Compound  Space group  Case  Method  Remark  Result
clean anatase-TiO₂(101) slab  -  C atom (in C6H14N; bonded to 3 H and C; one of 4 alike) of the adsorbed product of the step SiH3* → SiH2* + H* (earlier: SiH3(NiPr2) dissociates at its bond to NiPr2), coverage 0.86 per nm²  HSE06 ΔSCF on r2SCAN+rVV10 geometries  not checked against measurements; the product may have lower forms  core-level C 1s binding-energy shift (relative to C bonded to 3 H and C in gaseous SiH3(NiPr2)) -0.68 eV
freestanding rutile-type GeO₂ (P42/mnm) nanosheet with (110) faces and a thickness of 6 cation layers  -  2×1 cell, bare, doped with 2 Al for Ge and 1 O vacancy per 36 Å² cell, dopants in the second cation layer  one-shot HSE06 on r2SCAN+rVV10 orbitals and geometries  not checked against measurements  solution energy (taking up corundum and giving off rutile GeO2) 0.515 eV per Al
zincite (ZnO)  -  vanadium dopant on a zinc site, charge +1, spin 1, about C3v symmetry, nucleus: Zn with 4 O at 1.95 to 2.04 Å, 3.22 Å from the atom with the most spin, mean of 3 alike  r2SCAN on HSE06 geometries  -  quadrupole coupling eQVzz/h of ⁶⁷Zn 13.4 MHz; net spin on the atom (in its Voronoi cell) 0.003 electrons
SiO₂ on Si₀.₅Ge₀.₅(001) coherently strained to Si  -  Si dangling bond (backed by two Si and one Ge, a model of the Pb1 centre) near the interface, 1.0 Å into the Si0.5Ge0.5 from interface 1, total charge 0, reaction: Si• + HF → Si-F + H  LC-ωPBE  one path at one site in one model; a route with other bond changes is lower; the released atom ends up bonded, not free; not checked against measurements  forward barrier 1.96 eV; reverse barrier 1.63 eV
Ge(100)-(2×1) surface with every dimer terminated by one H per atom, loaded with 0.8 HF/nm²  -  1.28 nm² cell  HSE06//r2SCAN+rVV10  a rebuilt layer, which a real surface needn't reach; r2SCAN+rVV10 missed its lab check on level shifts  highest occupied level of the slab's upper half (relative to vacuum) -5.40 eV; lowest unoccupied level of the slab's upper half (relative to vacuum) -3.50 eV
diamond(111), with one H on each top C atom, after adsorbing 4.6 H per nm²  -  0.88 nm² cell  r2SCAN+rVV10  a rebuilt layer, which a real surface needn't reach  mean Bader charge (added H bonded to 1 C) 0.00 e; mean H-C bond length (added H bonded to 1 C) 1.061 Å
amorphous In-Zn oxide (In:Zn = 1:5)  -  In atom (bonded to 6 O; 3.60 Å from the defect) at an O vacancy holding one H (charge +1; as H on metal; the missing O was bonded to 4 Zn; nearest metals Zn at 1.9 Å, Zn at 1.9 Å, Zn at 2.1 Å, Zn at 2.6 Å and Zn at 3.2 Å)  LAK on r2SCAN geometries  such values missed their lab check, which had only other elements; a learned potential made the glass; the sign means little, as η is near 1  quadrupole coupling C_Q of ¹¹⁵In 200 MHz
β-Si₃N₄  -  Cr_{Si} defect, neutral, 2 unpaired electrons  r2SCAN + T-matrix  not checked against measurements; leaves out scattering by the defect's spin or reorientation; this method makes the pure crystal's conductivity far too high  lowest resonant phonon-scattering frequency (sharp or broad, from the scattering phase shifts) 5.4 THz
the aqueous cleavage of the Si-N bond of Si(OH)3-N(CH3)SiH3 (a cluster model of SiCN) by OH⁻  -  3 further explicit waters, etchant at 1 mol/L, associative path  LC-ωPBE-D3(BJ)/SMD//B3LYP-D4  this method missed its lab check; the change with temperature is unreliable; ωB97M-V's Si-N barriers are far below those from measured etch rates  log10 of the Eyring rate per bond in s⁻¹ (80 °C, 1 mol/L of etchant) 3.2
(0001)-oriented hexagonal La₂O₃ with a hydroxylated surface carrying 10.0 OH sites per nm²  -  N atom (in C6H19N3OTa; bonded to 2 C and Ta) of the adsorbed product of the step O-Ta(NMe2)4* + H2O → O-Ta(NMe2)3(OH)* + HNMe2 (earlier: Ta(NMe2)5 binds at O-H and loses NMe2 as HNMe2), coverage 0.83 per nm²  r2SCAN+rVV10  one of several forms of this termination; the surface is metastable, as it has a lower form; the product may have lower forms  shortest bond length N-C 1.44 Å; longest bond length N-C 1.45 Å; bond length N-Ta 2.09 Å; height above the adsorbate-free surface's top heavy atom 2.9 Å
TS of the ligand exchange SiH₂(CH₃)₂(g) + AlH₃(g) → SiH₃CH₃(g) + AlH₂(CH₃)(g)  -  singlet path  ωB97X-D3(BJ)  -  Al-C distance (forming bond) 2.06 Å; Al-C Mayer bond order (forming bond) 0.65
a-InGaZnO₄ terminated by OH at an areal density of 6.9 nm⁻²  -  band of the torsion of OH bonded to Ga (one mode per cell) at the reacting site before the step O-ZrCl3* + H2O → O-ZrCl2(OH)* + HCl (earlier: ZrCl4 binds at O-H and loses Cl as HCl), 1.2 nm² cell  GGA-PBEsol  not checked against measurements; one small patch, and a learned potential made the glass; other bonds also changed, which the equation doesn't show; rough, from few k-points  infrared intensity (per cell, summed over both in-plane directions) 59 km/mol
α-AlF3(11-20)  -  ligand transfer F* + BCl3 → Cl* + BFCl2, which hands Cl to a top Al atom (originally bonded to 5 F), 1.39 nm² cell  rev-vdW-DF2//r2SCAN+rVV10  not checked against measurements  adsorption energy before reaction (negative if bound) -1.04 eV; reaction energy (from the separated reactants to the separated products) -0.27 eV; reaction energy (from the separated reactants to the adsorbed products, before desorption) -0.75 eV; desorption energy of the gaseous product 0.47 eV
α-cristobalite SiO₂(101) slab with a surface concentration of 4.9 F atoms per nm²  -  ligand transfer F* + Ga(NMe2)3 → NMe2* + GaF(NMe2)2, which hands NMe2 to a top Si atom (originally bonded to 3 O and 1 F), 1.63 nm² cell  rev-vdW-DF2//r2SCAN+rVV10  r2SCAN+rVV10 missed its lab check on barriers; a lower path may exist  activation barrier (from the adsorbed state) 0.35 eV; transition-state energy (relative to the separated reactants) -0.14 eV; reverse barrier (from the adsorbed products) 0.48 eV; overall barrier (largest rise from any state to a later one, desorption included) 0.54 eV
monoclinic ZrO2  P21/c  Mg on Zr's site next to Ta on Zr's site, charge -1, atom: Ta with 7 O at 1.95 to 2.26 Å, part of the defect  r²SCAN  -  Bader charge of Ta (ground state) 2.92 e
free-standing HfO₂ slab (parent phase: polar orthorhombic Pca21, orientation: (111), cation layers: 5)  -  polar axis c, with 1 × (3 O replaced by 2 N) on each face per 45 Å² cell  one-shot HSE06 on r2SCAN+rVV10 orbitals and geometries  this method missed its lab check; the k-mesh can miss a band edge  ionisation energy (from the bulk band edge, polarization's positive face) 6.62 eV
cubic Y₂O₃  Ia3̄  Cu_{Y} defect, on the Y site with 6 O neighbours at a mean 2.28 Å, net spin 2 μB at charge +2 and 1 μB at charge +1  HISS  the same atoms are lower as another defect; the host also self-traps holes; such values missed their lab check  vertical photoionization energy (hole release from charge +2) 2.34 eV
short-circuited bottom SrRuO₃(001) (SrO-terminated) / tetragonal P4mm BaTiO₃(001) / top Au(001) capacitor  -  17 cation planes thick, ending in TiO2, cubic perovskite SrRuO3 and fcc Au strained to fit the film, abrupt single-domain model, polarized away from the top interface, at the interface that the polarization points toward  r2SCAN+rVV10  not checked against measurements  areal density of contacts from the film's Ti to the electrode's O 6.4 per nm²; shortest length of contacts from the film's Ti to the electrode's O 1.81 Å; mean length of contacts from the film's Ti to the electrode's O 1.81 Å; areal density of contacts from the film's O to the electrode's Sr 25.4 per nm²; shortest length of contacts from the film's O to the electrode's Sr 2.84 Å; mean length of contacts from the film's O to the electrode's Sr 2.84 Å
amorphous InGaZnO_x (In/Ga/Zn molar ratio 3/1/1)  -  O atom (bonded to 2 In, 1 Ga and 1 Zn; 2.55 Å from the defect) at an O vacancy holding one H (charge +1; as H on metal; the missing O was bonded to 2 In, 1 Ga and 1 Zn; nearest metals Ga at 1.7 Å, In at 2.2 Å, In at 2.3 Å, Zn at 2.7 Å and Ga at 3.2 Å)  LAK on r2SCAN geometries  such values missed their lab check; a learned potential made the glass; includes a lasting rearrangement of the glass  quadrupole coupling C_Q of ¹⁷O 3.09 MHz
Mg on Al's site near the interface of amorphous Al2O3 on amorphous InGa3Zn2O8  -  0.0 Å into the amorphous InGa3Zn2O8 from interface 1, at a site bonded to 5 O, Fermi level at the VBM of amorphous InGa3Zn2O8, against hcp Mg and fcc Al  r²SCAN  one site in one model; not checked against measurements  formation energy (charge +1) 3.93 eV; formation energy (charge -1) 3.85 eV
non-crystalline La₂Si₂O₇  -  reaction La-O + HCl → La-Cl + H-O of one molecule with one La-O bond, at one 2.16 Å bond picked for a low product, with the attacked La bonded to 6 O, and the leaving O to 3 La at angles of 127° and 138° to the bond  r2SCAN+rVV10  a learned potential made the glass; the molecule falls apart with no barrier; the attacked bond doesn't fully break  computed gap of the cell at Γ (in the product) 4.65 eV
hexagonal GaN  -  Taᵢ defect, net spin 1 μB at charge +4 and 0 μB at charge +3, in a metastable form at charge +4  DD-r2SCAN  the same atoms are lower as another defect; an unsure charge correction; such values missed their lab check  vertical emission energy if radiative (electron capture at charge +4) 1.94 eV; vertical photoionization energy (electron release from charge +3) 3.45 eV; vertical emission energy if radiative (hole capture at charge +3) 0.24 eV; vertical photoionization energy (hole release from charge +4) 1.75 eV
CuCl₂(001)  -  reaction Cu* + Cl* + CH3SH(g) → Cu(SCH3)* + HCl(g) at a top Cu atom (originally bonded to 4 Cl), 1.67 nm² cell  RPBE//r2SCAN+rVV10  not checked against measurements; a lower magnetic state may exist; its electronic state is in doubt  reaction energy of the ligand's uptake -0.06 eV
gas-phase protolysis MoH2Cp2 + CH3CH(CH3)OH → MoH(CH3CH(CH3)O)Cp2 + H2  -  -  transition-state theory with Eckart tunneling on r2SCAN-D4//ωB97X-D3(BJ)  the same calculation in ωB97M-V missed its lab check on rates  log10 of the rate constant in cm³ molecule⁻¹ s⁻¹ (100 °C, high-pressure limit) -42.8; log10 of the rate constant in cm³ molecule⁻¹ s⁻¹ (200 °C, high-pressure limit) -37.0; log10 of the rate constant in cm³ molecule⁻¹ s⁻¹ (300 °C, high-pressure limit) -33.2; log10 of the rate constant in cm³ molecule⁻¹ s⁻¹ (400 °C, high-pressure limit) -30.5
the reaction SiF* + H* → HF* + Si* on Pt(111)  -  -  rev-vdW-DF2  -  F-Si distance in the transition state (breaking bond) 2.02 Å; F-H distance in the transition state (forming bond) 1.11 Å; magnitude of the transition state's imaginary frequency (rigid slab) 462 cm-1; net Bader charge on the adsorbate in the transition state 1.23 e; zero-point correction to the forward barrier -0.04 eV
the gas-phase ion-pair formation e⁻ + AlCl2(iPr-amd) → AlCl(iPr-amd)⁺ + Cl⁻ + e⁻  -  iPr-amd: N,N'-diisopropylacetamidinato  B2GP-PLYP-D3(BJ)//ωB97X-D3(BJ)  not checked against measurements  thermochemical threshold energy at 0 K 7.19 eV
the reaction Hf(cyclo[CCHCHCHCH])(NH)* → Hf(NH)* + cyclo[CCHCHCHCH]* on Hf/N-terminated HfN(100)  -  -  RPBE//rev-vdW-DF2  a much lower path may exist; DFT didn't follow the whole path; the saddle is mainly another motion than the bond's breaking  activation barrier from the adsorbed reactant 2.66 eV
amorphous InGaZnO_x (In/Ga/Zn molar ratio 1/1/2)  -  Zn atom (neighbours O at 1.90, 1.95 and 1.96 Å; H at 1.71 Å; nearest metal Ga at 2.85 Å; 1.71 Å from the defect) at interstitial H (charge -1; as H on metal; nearest metals Zn at 1.7 Å, Ga at 1.7 Å, Zn at 2.6 Å, Ga at 3.2 Å and In at 3.3 Å)  r²SCAN  such values missed their lab check; a learned potential made the glass; usually not the lowest form at this charge; includes a lasting rearrangement of the glass  quadrupole coupling C_Q of ⁶⁷Zn -12.8 MHz; field-gradient asymmetry η 0.31
CaF₂(111)  -  ligand transfer F* + HCl → Cl* + HF, which hands Cl to a top Ca atom (originally bonded to 7 F), 1.52 nm² cell  RPBE//r2SCAN+rVV10  r2SCAN+rVV10 missed its lab check on barriers; a higher saddle may lie on the way; a more strongly bound state lies off this path  overall barrier (largest rise from any state to a later one, desorption included) 0.16 eV
GaAl3P4  P-43m  Be on Ga's site, an ordered alloy  HSE  not checked against measurements  highest stable charge 0.00 e; lowest stable charge -1 e
the aqueous cleavage of the Si-O bond of Si(OH)3-OGa(OH)2(H2O) (a cluster model of a silicate of Ga) by HF2⁻  -  3 further explicit waters, etchant at 1 mol/L, an alternative to the lowest path found, associative path  r2SCAN-D4/SMD//B3LYP-D4  this method missed its lab check; the metal has fewer neighbors than in many solids, so may react far more easily than its film; the metal may hold too few waters; forms with a further bridge, which can be much lower, were left out  Gibbs energy barrier at 25 °C (largest rise from the reactants or any minimum reached first) 54.6 kJ/mol
gaseous PbI4  -  name: lead tetraiodide  binary-encounter-Bethe (BEB) theory on G0W0 levels//ωB97X-D3(BJ)  this method missed its lab check; too low, as an outer core shell is left out  peak total electron-impact ionization cross section 26.2 Å²